Calculated properties

B1 KBr
functional: r2SCAN+rVV10
ρ: 2.83 g cm⁻³
cohesion energy: 3.18 eV per atom
experiment: density 2.75 g/cm³ (cubic, specific gravity), cohesive energy 142.1 kcal/mol (rocksalt, single crystal, atomization enthalpy from heat of formation)

monoclinic HfClF3 (No. 14)
functional: r2SCAN+rVV10
volume: 19.4 Å³ per atom

monoclinic MnPS4 (No. 11)
functional: r2SCAN+rVV10
volume: 21.1 Å³ per atom

hexagonal Mo2VN3 (No. 189)
functional: DFT-r2SCAN
magnetic moment per atom: 0.00 μ_B/atom

trigonal Pt2Co6H (No. 164)
functional: DFT-r2SCAN
ρ: 12.66 g cm⁻³
energy above the lowest-energy combination of other phases: 36 meV/atom
cohesion energy: 4.74 eV per atom
density of states at the Fermi energy: 0.47 per eV per atom

TlSrO2Cl (C2/m)
functional: DFT-r2SCAN
proportion of oxygen p states at the valence band edge: 90 %

monoclinic Ni3KAs2 (No. 12)
functional: DFT-r2SCAN
formation energy per atom: -0.36 eV per atom

orthorhombic La2Ba3As4 (No. 63), spin polarisation off
functional: r2SCAN+rVV10
formation energy per atom: -1.45 eV per atom

monoclinic U4BC3 (No. 12)
functional: DFT-r2SCAN
ρ: 13.38 g cm⁻³
energy above the lowest-energy combination of other phases: 187 meV/atom
cohesion energy: 6.53 eV per atom
density of states at the Fermi energy: 0.98 per eV per atom

monoclinic HfTl2Se3 (No. 11)
functional: DFT-HSE06
computed direct band gap: 1.09 eV

trigonal WCrCl6 (No. 162)
functional: r2SCAN+U+rVV10
magnetic moment per atom: 0.75 μ_B/atom

hexagonal RuCrBa2O6 (No. 186), double counting: following, kelvin: 600
functional: PBEsol+DMFT at 600 K, paramagnetic
band gap of the paramagnetic state from DMFT: 1.0 eV
largest long-lived local moment along one axis in paramagnetic DMFT: 2.8 Bohr magnetons
largest unscreened (instantaneous) local moment along one axis within DMFT: 3.00 Bohr magnetons